First-principles data

[Stillinger-Weber (force field)] zinc-blende ZnS (space group F-43m): E − E(P63mc, form 1) = 0.00 meV per atom
[PBEsol] CaSrTi2O6 (space group P4mm) (remark: doubtful): reciprocal of the direction-averaged inverse hole effective mass = 1.335 m_0